First-principles data

r2SCAN+rVV10//rev-vdW-DF2 predicts that the reaction NH* → H* + N* on Si/Ti-terminated C54-TiSi2(131) (axes a < b < c) (remark: not checked against measurements) has a ΔE_rxn (species adsorbed separately) of 0.31 eV.
HSE06-D3(BJ)//r2SCAN+rVV10 predicts that the reaction N-H* + Ru(EtCp)(dmpd) → N-Ru(EtCp)* + Hdmpd (Ru(EtCp)(dmpd) = (2,4-dimethylpentadienyl)(ethylcyclopentadienyl)ruthenium) at a full inhibitor layer of acetic acid (bound by AcOH + NH2* → C2H3O2* + NH3; 4.3 per nm²) on non-crystalline Si3N4 with 4.3 surface NH2 and 4.3 surface NH per square nanometer (1.16 nm² surface unit cell) (remark: not checked against measurements; its edge-sharing tetrahedra may be unusually reactive; one patch of a glass that a learned potential made; the slab has a lower form) has a ΔE, separated reactants → adsorbed products of 0.62 eV and a reaction energy including product desorption, relative to the separated reactants of 1.50 eV.
PBE0-D3(BJ) on r2SCAN+rVV10 geometries gives the reaction Si-H + HBr → Si-Br + H2 of one molecule with one Si-H bond in hydrogenated amorphous silicon carbonitride (SiCN:H) with 39% H (modelled as Si36N22C28H54) (at one 1.49 Å bond picked for a low product, with the attacked Si bonded to 1 H and 3 N, and the leaving H to 1 Si) (remark: the same calculation in r2SCAN+rVV10 missed its lab check on reaction energies; the glass is a bond-switching model) a ΔE_rxn (vs. free molecule + empty glass, by-product removed to the gas phase, negative = favourable) of -1.20 eV.
RPBE//rev-vdW-DF2 gives the reaction CHCO* → CHC* + O* on Ni(111) (remark: not checked against measurements) a ΔE_rxn (species adsorbed separately) of 0.10 eV.
optB88-vdW//r2SCAN+rVV10 gives the reaction Si-H* + B2H6 → Si-B2H5* + H2 on H/Si(110) (1 H on each first-layer Si) (1.25 nm² surface unit cell) (remark: not checked against measurements) a reaction energy including product desorption, relative to the separated reactants of 0.05 eV.
r2SCAN+rVV10//rev-vdW-DF2 gives the reaction Hacac* → acac* + H* on Si-terminated CoSi2(111) (Hacac: acetylacetone (enol), acac: acetylacetonate) (remark: not checked against measurements) a ΔE_rxn (species adsorbed separately) of -0.55 eV.
r2SCAN+rVV10//rev-vdW-DF2 predicts that the decomposition of surface-bound Al(CH3)3Cl to surface-bound Al(CH3)3 and chlorine adatom on Mo(111) (remark: this method puts whole depositions too far uphill) has a ΔE_rxn (species adsorbed separately) of -1.85 eV.
rev-vdW-DF2 predicts that the reaction CpH* → (Cp)* + H* on Sc/Si-terminated ScSi(010) (axes c < a < b) (remark: not checked against measurements) has a ΔE_rxn (species adsorbed separately) of -0.98 eV.
RPBE//rev-vdW-DF2 gives the decomposition of surface-bound CFO to surface-bound CF and oxygen adatom on Cu(111) (remark: not checked against measurements) a ΔE_rxn (species adsorbed separately) of 1.53 eV.
RPBE//rev-vdW-DF2 predicts that CCHCHCCC* → CCHCHCC* + C* on Ru(10-11) (remark: not checked against measurements) has a ΔE_rxn (species adsorbed separately) of -0.38 eV.
rev-vdW-DF2 gives SiF2I* -> SiF2* + I* on δ-Ni2Si(100) with Ni termination, in the b < a < c setting (remark: not checked against measurements; a bond is so stretched that an adsorbate may be little more than its pieces) a ΔE_rxn (species adsorbed separately) of -0.14 eV.
optB88-vdW//r2SCAN+rVV10 predicts that the reaction triazole → C2H2N3* + H* (by N-H scission; triazole = 1,2,4-triazole) on clean W(110) surface (1.13 nm² surface unit cell) (remark: not checked against measurements) has a ΔE_r for forming the adsorbed products from the non-interacting reactants, with the surface annealed of -2.36 eV.